amorphous S48Sb25Ge17Si10 by r²SCAN+D3 (remark: a learned potential made the glass) -> ΔEf -0.267 eV/atom
amorphous Se73Ge22Si5 by r²SCAN+D3 (remark: a learned potential made the glass) -> ΔEf -0.174 eV/atom
amorphous S36.2As30Ge19Se14.8 by r²SCAN+D3 (remark: a learned potential made the glass) -> ΔEf -0.124 eV/atom
amorphous Te79Si14Sb7 by r²SCAN+D3 (remark: a learned potential made the glass) -> ΔEf 0.048 eV/atom
amorphous SiO2-Al2O3-Ta2O5 (27.8 mol% Al2O3 and 11.1 mol% Ta2O5, balance SiO2) by r²SCAN (remark: a learned potential made the glass) -> ΔEf -2.975 eV/atom
amorphous Se47.1S28.9As12Ga12 by r²SCAN+D3 (remark: a learned potential made the glass) -> ΔEf -0.153 eV/atom
amorphous Ge28Si20Te52 by r²SCAN+D3 (remark: a learned potential made the glass) -> ΔEf 0.058 eV/atom
amorphous As28Sb8Se35.2Te28.8 by r²SCAN+D3 (remark: a learned potential made the glass) -> ΔEf 0.009 eV/atom
amorphous S71Ga15Sb9Ge5 by r²SCAN+D3 (remark: a learned potential made the glass) -> ΔEf -0.309 eV/atom
amorphous La2O3/Al2O3-doped SiO2 (14.3 mol% La2O3 and 9.9 mol% Al2O3) by r²SCAN (remark: a learned potential made the glass) -> ΔEf -3.149 eV/atom
amorphous S84Si10Ge6 by r²SCAN+D3 (remark: a learned potential made the glass) -> ΔEf -0.201 eV/atom
amorphous Se63Ge28Si9 by r²SCAN+D3 (remark: a learned potential made the glass) -> ΔEf -0.243 eV/atom
amorphous Si0.49Y0.42Ti0.09O1.44N0.23 by r²SCAN (remark: a learned potential made the glass) -> ΔEf -3.041 eV/atom
amorphous Y2O3-doped SiO2 (4.7 mol% Y2O3) by r²SCAN (remark: a learned potential made the glass) -> ΔEf -2.974 eV/atom
amorphous Te79Sb21 by r²SCAN+D3 (remark: a learned potential made the glass) -> ΔEf 0.043 eV/atom
amorphous Al2O3-Y2O3-Ta2O5 (21 mol% Y2O3 and 13 mol% Ta2O5, balance Al2O3) by r²SCAN (remark: a learned potential made the glass) -> ΔEf -3.249 eV/atom
amorphous Se42Ge38As10Si10 by r²SCAN+D3 (remark: a learned potential made the glass) -> ΔEf -0.121 eV/atom
amorphous Al2O3-SiO2-MgO-TiO2 (35.1 mol% Al2O3, 17.6 mol% MgO and 10.8 mol% TiO2, balance SiO2) by r²SCAN (remark: a learned potential made the glass) -> ΔEf -3.043 eV/atom
amorphous S83Si17 by r²SCAN+D3 (remark: a learned potential made the glass) -> ΔEf -0.290 eV/atom
amorphous Ta2O5-doped SiO2 (5.3 mol% Ta2O5) by r²SCAN (remark: a learned potential made the glass) -> ΔEf -2.919 eV/atom
amorphous Si0.5Mg0.25Y0.25O1.46N0.11 by r²SCAN (remark: a learned potential made the glass) -> ΔEf -3.006 eV/atom
amorphous S57Ge35Si8 by r²SCAN+D3 (remark: a learned potential made the glass) -> ΔEf -0.319 eV/atom
amorphous Sc2O3-doped SiO2 (14.3 mol% Sc2O3) by r²SCAN (remark: a learned potential made the glass) -> ΔEf -3.065 eV/atom
amorphous Al2O3-doped SiO2 (3.1 mol% Al2O3) by r²SCAN (remark: a learned potential made the glass) -> ΔEf -2.919 eV/atom
amorphous Sc2O3/Al2O3-doped SiO2 (12.9 mol% Sc2O3 and 4.7 mol% Al2O3) by r²SCAN (remark: a learned potential made the glass) -> ΔEf -3.068 eV/atom
amorphous Ge38Te32.2S15.8Sb14 by r²SCAN+D3 (remark: a learned potential made the glass) -> ΔEf -0.008 eV/atom
amorphous Y2O3-doped SiO2 (13 mol% Y2O3) by r²SCAN (remark: a learned potential made the glass) -> ΔEf -3.083 eV/atom
amorphous SiO2-Al2O3-La2O3 (22.9 mol% Al2O3 and 16 mol% La2O3, balance SiO2) by r²SCAN (remark: a learned potential made the glass) -> ΔEf -3.184 eV/atom
amorphous Si0.6Ta0.34Al0.06O1.83N0.2 by r²SCAN (remark: a learned potential made the glass) -> ΔEf -2.692 eV/atom
amorphous SiO2-Y2O3-La2O3 (30.6 mol% Y2O3 and 5.4 mol% La2O3, balance SiO2) by r²SCAN (remark: a learned potential made the glass) -> ΔEf -3.406 eV/atom
amorphous Mg50Si50 oxynitride with 12% N by r²SCAN (remark: a learned potential made the glass) -> ΔEf -2.681 eV/atom
amorphous Si64Y36 oxynitride with 40% N by r²SCAN (remark: a learned potential made the glass) -> ΔEf -2.433 eV/atom